Computed values

monoclinic nickel molybdenum oxide NiMoO₄ (P2₁/c)
functional: r²SCAN+U shifted to the HSE06 gap
RI at 589 nm (vibration direction 22° from a): 2.15
refractive index at 589 nm for light polarized along b: 2.19
n (λ = 589 nm, E at 55° to c): 2.21

monoclinic NaB₃SeO₇ (P2₁/c)
functional: r²SCAN shifted to the HSE06 gap
refractive index at 589 nm nearly normal to the ab plane: 1.57
RI at 589 nm (vibration direction 5° from a): 1.59
refractive index at 589 nm for light polarized along b: 1.67